transition-state theory with Eckart tunneling on ωB97M-V//ωB97X-D3(BJ) run on gas-phase silylation reaction WBr5 + SiHCl3 → W(SiCl3)Br4 + HBr (remark: not checked against measurements; strong spin-orbit coupling is left out) finished: log10 of the per-collision reaction probability at 100 °C in the high-pressure limit = -23.8, log10 of the per-collision reaction probability at 200 °C in the high-pressure limit = -20.1, log10 of the per-collision reaction probability at 300 °C in the high-pressure limit = -17.6, log10 of the per-collision reaction probability at 400 °C in the high-pressure limit = -15.9
r2SCAN with semicore states run on amorphous In-Ga-Zn-O (In:Ga:Zn = 5:1:6), In atom (bonded to 6 O at 2.11 to 2.34 Å), defect-free quenched configuration #6 (remark: such values missed their lab check, which had only other elements; a learned potential made the glass) finished: C_Q(¹¹⁵In) = -137 MHz
G0W0@ωB97X-D3(BJ)//ωB97X-D3(BJ) run on gaseous tmeda, name: tetramethylethylenediamine finished: binding energy of occupied level 13, counted from the highest, with levels of like energy grouped = 19.9 eV
HSE run on wurtzite GaN (P63mc), Cd on Ga's site next to interstitial Li, charge +1, spin 1/2, about Cs symmetry, nucleus: N with 3 Ga at 1.94 to 1.95 Å and 1 Cd at 2.19 Å, with the most spin finished: integrated p spin density inside the atomic PAW sphere = 0.332 electrons
HSE run on V_Si near the SiO2/Si0.75Ge0.25(110) interface (Si0.75Ge0.25 pseudomorphic to Si), z = 2.6 Å into Si0.75Ge0.25, with z = 0 at interface 2, site surrounded by 2 Ge and 2 Si nearest neighbours (remark: one site in one model; includes a wider rearrangement of the stack; this method missed its lab check) finished: thermodynamic charge transition level ε(0/-1) referenced to the Si0.75Ge0.25 valence band maximum = 0.53 eV, CTL (0/-1) depth below the Si0.75Ge0.25 CBM = 0.37 eV, thermodynamic transition level ε(0/-1) relative to the valence band maximum of amorphous SiO2 = 4.39 eV, trap level (0/-1) below E_C of a-SiO2 = 3.08 eV
GGA-PBEsol run on antipolar orthorhombic (Pbca) Hf0.5Zr0.5O2 with Ba on 3.12% of the cation sites and compensating vacancies on 1.56% of the O sites, clamped to the polar phase's (001) plane at -1% biaxial strain, in its own lowest orientation, one quasi-random Zr16Hf15BaO63 cell (remark: not checked against measurements) finished: ΔE relative to the polar Pca2_1 film = -18.9 meV per formula unit
rev-vdW-DF2//r2SCAN+rVV10 run on bare GaAs(110), etch step CH2F2(g) → CH2F (on 1 As) + F (on 1 Ga) (CH2F2 breaking its C-F bond), 1.35 nm² cell (remark: not checked against measurements) finished: reactant adsorption energy (negative if bound) = -0.27 eV, product energy relative to the separated reactants = -0.85 eV
rev-vdW-DF2 run on reaction CH3C(CH3)O* + O* → CH3C(CH2)O* + OH* on the W(110) surface finished: carbon-hydrogen distance in the activated complex (bond being broken) = 1.50 Å, forming H-O bond distance at the TS = 1.18 Å, ν‡ (magnitude of the imaginary frequency, fixed slab) = 1079 1/cm, transition-state net Bader charge of the adsorbate = -1.95 e, zero-point energy correction to the forward activation energy = -0.12 eV
r2SCAN+rVV10//rev-vdW-DF2 run on surface step Si2H6* + Br* → SiH3SiH2* + HBr* on the Si-terminated NbSi2(10-12) surface carrying 6.5 preadsorbed Br per nm², supercell area of 1.53 nm² (remark: not checked against measurements; the surface itself rearranges; an adsorbed state may be short-lived; the layer rearranges into a higher form than its reference, and a lower one may exist) finished: reaction energy at infinite separation of the adsorbed species = 0.27 eV
GGA-PBEsol run on cubic copper (Fm-3m), atomic iodine adsorbed on the (111) surface, stepped (332) slab, no reconstruction, step type: B (close-packed, triangular microfacet), terrace width: 11.7 Å, coverage: 1 I per 7.6 Å of step, site: step, Cu coordination: 2 edge + 2 terrace + 1 foot finished: vertical position with respect to the bulk-terminated step edge (positive upward) = 0.45 Å, lateral distance from the unrelaxed step edge (positive towards the lower terrace) = 2.22 Å, d_min(I-Cu) = 2.66 Å
r2SCAN on HSE06 geometries run on zircon-type hafnium silicate, Si-F pair (Si_Hf–F_O), charge 0, spin 1/2, about C1 symmetry, nucleus: O with 2 Si at 1.67 to 1.75 Å and 1 Hf at 2.25 Å, 1.75 Å from the atom with the most spin (remark: in a test radical the isotropic part was over 25% off the all-electron value) finished: a_iso(¹⁷O) = -19.8 MHz, anisotropic part b of the ¹⁷O hyperfine interaction (A∥ = a_iso + 2b) = -5.94 MHz
GGA-PBEsol run on clean Mo(110), band of the C-C stretch of CH bonded to two C and Mo (mixed with the bend of CH bonded to two C and Mo; bend of CH bonded to two C and two Mo; the 3rd highest in wavenumber of 3 such; one mode per cell) at the reacting site after the step aniline → NHPh* + H* (aniline dissociates at a bond to H), 1.1 nm² surface cell (remark: such values missed their lab check in r2SCAN+rVV10; the product may have lower forms) finished: harmonic frequency = 955 1/cm
HSE run on 4H-silicon carbide (P6_3mc), complex of a vanadium-for-Si substitution and a S-for-C substitution, 4H polytype, charge +2, spin 1/2, on the quasi-cubic site of C and the quasi-cubic site of Si, about Cs symmetry, nucleus: C with 3 Si at 1.87 to 1.92 Å and 1 V at 1.88 Å, 1.88 Å from the atom with the most spin finished: principal ¹³C hyperfine coupling constant of smallest magnitude = -15.9 MHz, middle principal component of the carbon-13 HFC tensor (ordered by magnitude) = -16.1 MHz, principal ¹³C hyperfine coupling constant of largest magnitude = -23.5 MHz, part of the ¹³C hyperfine constant a_iso due to core-electron spin polarization = 7.33 MHz
r2SCAN with semicore states run on amorphous In-Ga-Zn-O (In:Ga:Zn = 3:2:1), O atom (bonded to 4 In at 2.15 to 2.30 Å), defect-free quenched configuration #7 (remark: such values missed their lab check; a learned potential made the glass) finished: NQCC C_Q for ¹⁷O = -2.38 MHz
RPBE run on Al substituting for Ti at the coincidence interface of C54 TiSi2(001) with bcc Ta(110), 1.18 nm²/solute atom, surface cells 6:15, twist θ = 10.7°, ε(Ta) = 1.6% and 0.2%, a < b < c (remark: not checked against measurements; an idealized interface, with no sites tried inside the Ta) finished: E_seg at the most stable segregation site, relative to a substitutional site in bulk TiSi2 (negative if bound) = -1.86 eV
LAK on r2SCAN geometries run on non-crystalline In-Zn oxide of metal composition In:Zn = 1:5, In atom (bonded to 4 O; 3.19 Å from the defect) at interstitial H (charge -1; as H on metal; nearest metals In at 1.8 Å, Zn at 2.7 Å, In at 2.8 Å, Zn at 2.9 Å and Zn at 2.9 Å) (remark: such values missed their lab check, which had only other elements; a learned potential made the glass; usually not the lowest form at this charge; includes a lasting rearrangement of the glass) finished: C_Q(¹¹⁵In) = -167 MHz
harmonic transition-state theory on rev-vdW-DF2 run on reaction Ti(CH2)(CH3)Cp2* → Ti(CH3)Cp2* + CH2* on Si/Ti-terminated Ti5Si3(0001) (remark: this method missed its lab check on barriers; a bond is so stretched that an adsorbate may be little more than its pieces; the program warned about an electronic state; an adsorbate's ring lies on the surface, and has nearly left its metal; the barrier may be far too high, as the path may not begin at the reactant's lowest pose) finished: decadic logarithm of the forward rate coefficient in s⁻¹ at 200 °C = 0.2, decadic logarithm of the forward rate coefficient in s⁻¹ at 300 °C = 2.4, decadic logarithm of the forward rate coefficient in s⁻¹ at 400 °C = 3.9
HSE06 on r2SCAN+rVV10 geometries run on γ-InSe (R3m) doped with Si on 3.12% of the In sites (5.3×10²⁰ cm⁻³), bulk layered, fixed cell of the undoped crystal (r2SCAN+rVV10), periodic neutral dopants, upper-half site (along z) with 3 Se and 1 In nearest neighbors, 3m site, SOC excluded (remark: not checked against measurements; another form is close in energy, and other methods may prefer it) finished: doping-induced valence band edge shift (aligned at the host cores) = -0.054 eV, spectral weight retained by the valence band edge = 97 %, Si character at the top of the valence band = 0.4 %, doping-induced conduction band edge shift (aligned at the host cores) = -0.124 eV, conduction-band-edge spectral weight after doping = 96 %, Si character of the CBM = 2.1 %
BEEF-vdW on rev-vdW-DF2 geometries run on clean Al(111), ordered monolayer of the alkyne C12H5F17 (R-C≡CH → RCC* + ½ H2, R = 1H,1H,2H,2H-perfluorodecyl), coverage 2.42 molecules nm⁻², 1 per surface cell (remark: not checked against measurements; a thicker slab binds a little more weakly) finished: per-molecule reaction energy ΔE_r (from the uncoated surface and gaseous reactant, ΔE_r < 0 favorable) = -1.21 eV
r²SCAN run on 3C-SiC (space group F-43m) doped with 1.5×10²¹ cm⁻³ S occupying 3.12% of the C sites, periodically repeated neutral dopants, lattice constants fixed at the undoped r2SCAN values, no SOC (remark: not checked against measurements) finished: number of conduction electrons per impurity atom = 2
B3LYP-D4/C-PCM run on third TS of the aqueous Zr(OH)3-OZr(OH)3 + HF reaction (Zr-O bond-breaking pathway, cluster model of ZrO2), 2 further explicit waters, etchant at 1 mol/L, a path on which the metal first binds the new group; at this point: Zr-O breaks finished: Zr-O bond distance (bond to the leaving group) = 3.322 Å, imaginary frequency magnitude = 74 1/cm
RPBE//rev-vdW-DF2 run on SiHCl2 adsorbed on Si-terminated MnP-type RhSi(011) (axes b < a < c) precovered with 4.4 CH2CHCH2 per nm², supercell area of 1.58 nm² (remark: the same calculation in rev-vdW-DF2 missed its lab check on clean surfaces; the layer rearranges into a higher form than its reference, and a lower one may exist) finished: E_form (ref. HCl(g), SiH4(g), H2(g)) = -0.32 eV
HSE run on interstitial O near the a-HfO2/a-In2O3 interface, layer: amorphous In2O3, distance from interface 1: 1.4 Å, bonded atoms: 2 In + 1 O (charge +2), 4 In (charge -2) (remark: one site in one model; one charge is only metastable; the glass itself may hold the carrier; not converged with the cell's size; this method missed its lab check) finished: thermodynamic transition level ε(0/-1) relative to the valence band maximum of amorphous In2O3 = 2.35 eV, trap level (0/-1) below E_C of a-In2O3 = -0.32 eV, thermodynamic transition level ε(0/-1) relative to the valence band maximum of amorphous HfO2 = 2.63 eV, trap level (0/-1) below E_C of a-HfO2 = 2.93 eV
HSE06 on r2SCAN geometries run on amorphous In-Ga-Zn-O (In:Ga:Zn = 1:4:1), O atom (bonded to 3 Ga; 1.98 Å from the defect) at interstitial H (charge +1; as a hydroxyl; nearest metals Zn at 2.4 Å, Ga at 2.6 Å, In at 2.7 Å, Ga at 2.9 Å and Ga at 3.3 Å) (remark: such values missed their lab check; a learned potential made the glass) finished: NQCC C_Q for ¹⁷O = 4.88 MHz
ωB97X-D3(BJ) run on gaseous Al(OH)(Me-amd)2⁺, doublet, cation of: bis(N,N'-dimethylacetamidinato)(hydroxo)aluminium finished: ZPE = 7.574 eV
PBE0-D3(BJ)//ωB97X-D3(BJ) run on metathesis reaction SnCl2 + SiF4 → SnClF + SiClF3 in the gas phase (remark: not checked against measurements) finished: enthalpy of the singlet transition state for step 1 of 2 relative to the separated reactants at 298 K = 51.2 kJ mol⁻¹
RPBE run on a 5-atom Re cluster on Pt(111), unreacted with the surface (remark: the same calculation in r2SCAN+rVV10 missed its lab check) finished: energy of the heaped or upright form relative to the flat-lying form = -0.59 eV
r2SCAN+rVV10 run on Si(100)-(2×1), with one Cl on each dimer atom, etch step (*Si)2(*SiCl)SiCl + HCl(g) → (*Si)2SiCl2 + *SiHCl (HCl breaking the Si-Si dimer bond; doped with As; As in place of a subsurface Si, two bonds from the site), 1.18 nm² cell (remark: not checked against measurements; a state is metallic, and so sensitive to the k-mesh; for very heavy doping, and the dopant's effect is uncertain by about 0.1 eV) finished: product energy relative to the separated reactants = -0.05 eV
optB88-vdW//rev-vdW-DF2 run on decomposition of surface-bound CHCCH(O)CHCCH to surface-bound CHCCHCH(O)CC and hydrogen adatom on Rh(100) (remark: not checked against measurements) finished: reaction energy at infinite separation of the adsorbed species = 0.30 eV
LAK on r2SCAN geometries run on non-crystalline In-Zn oxide of metal composition In:Zn = 1:1, O atom (of a hydroxyl; neighbours Zn at 1.93 Å (which has 4 O), Zn at 1.94 Å (4 O); H at 0.980 Å; 0.98 Å from the defect) at interstitial H (charge -1; as a hydroxyl; nearest metals Zn at 2.5 Å, Zn at 2.6 Å, Zn at 2.7 Å, In at 2.9 Å and Zn at 3.2 Å) (remark: such values missed their lab check; a learned potential made the glass; it may ionize in a larger cell; metals trap two of the electrons, and in HSE06 such forms are almost never as stable as charge +1; the sign means little, as η is near 1) finished: NQCC C_Q for ¹⁷O = 6.06 MHz, quadrupolar asymmetry parameter η_Q = 0.96
PW6B95-D3(BJ)//ωB97X-D3(BJ) run on metathesis reaction WOF4 + Ga(CH3)3 → WO(CH3)F3 + Ga(CH3)2F in the gas phase (remark: not checked against measurements) finished: reaction enthalpy ΔH_r (298 K) = 2.0 kJ mol⁻¹
HSE run on α-Al2O3 (R-3c), Hf on Al's site next to interstitial H, in its lowest form at each charge (remark: the pair may not be bound; not checked against measurements) finished: ε(+2/0) − E_VBM at ΔV/V = -1.5% (hydrostatic) = 4.234 eV, ε(+2/0) − E_VBM at ΔV/V = +1.5% (hydrostatic) = 4.326 eV, (+2/0) charge transition level above the VBM at -2% biaxial strain in the (001) plane = 4.357 eV, (+2/0) charge transition level above the VBM at +2% biaxial strain in the (001) plane = 4.004 eV, thermodynamic transition level (+2/0) relative to the valence band maximum, uniaxial stress along [100] giving -1% strain, energetically preferred orientation = 4.312 eV, thermodynamic transition level (+2/0) relative to the valence band maximum, uniaxial stress along [100] giving +1% strain, energetically preferred orientation = 4.241 eV